DFT-PBEsol run on orthorhombic Ge3Se (Cmcm) finished: density of electronic states g(E) within roughly 0.2 eV on either side of the Fermi level = 0.428 states/eV per atom, G_H = 24.91 GPa, VRH-averaged elastic modulus E = 65.91 GPa, polycrystalline Poisson's ratio ν (Hill average) = 0.323, aggregate compressional wave velocity V_P = 3.920 km s⁻¹, polycrystalline transverse sound velocity = 2.005 km s⁻¹
MACE-MPA-0+D3(BJ) (machine-learned potential) run on orthorhombic silicon(IV) sulfide, +1% uniaxial strain along [001] finished: E_strained − E_unstrained = 0.891 meV atom⁻¹, tension-positive uniaxial stress = 1.175 GPa
rVV10 run on orthorhombic CH2ClI (Pna2_1), -0.5% biaxial strain in the (001) plane finished: harmonic mean of the directional hole effective masses = 2.595 m₀, E_strained − E_unstrained = 0.032 meV atom⁻¹, average in-plane stress (tensile positive) = -0.015 GPa
SCAN+rVV10 run on rhombohedral MgPb4S3Se2 (R3m) finished: formation energy = -0.6 eV per atom
DFT-PBEsol run on tetragonal calcium nickel nitride (P4/mmm) finished: bulk modulus = 111 GPa
SevenNet-0 (machine-learned potential) run on Mg4ZrAg5 (P4/mmm), +0.5% biaxial strain in the (110) plane finished: E_strained − E_unstrained = 0.235 meV atom⁻¹, average in-plane stress (tensile positive) = 0.388 GPa
hybrid DFT (HSE06) run on CrSCl (Pmmn), +0.5% biaxial strain in the (001) plane finished: largest on-site spin moment = 2.837 Bohr magnetons
r2SCAN+SOC run on hexagonal Ru3GaGe2 (P6/mmm), P6/mmm order with 30% unlike pairs (remark: doubtful: it includes the strain energy of another functional's geometry) finished: formation energy = 0.0 eV per atom
DFT (LDA) run on orthorhombic Cs3H2F (Immm) (remark: doubtful: it includes the strain energy of another functional's geometry) finished: energy relative to the Cmcm phase = -0.34 meV atom⁻¹
DFT (LDA) run on rhombohedral CaSnC2O6 (R-3), -1.5% biaxial strain in the (0001) plane finished: harmonic mean of the directional hole effective masses = 2.237 m₀, E_strained − E_unstrained = 1.784 meV atom⁻¹, average in-plane stress (tensile positive) = -1.499 GPa
DFT (r2SCAN) run on monoclinic TiGeO4 (C2/m), C2/m order with 75% unlike pairs finished: median ħω of optical transitions = 7.356 eV, E − E(C2/m order, 25% unlike pairs) = -10.36 meV atom⁻¹
DFT-PBEsol run on monoclinic Au2AgCu2In2 (C2/m) finished: mean atomic volume = 17 Å3/atom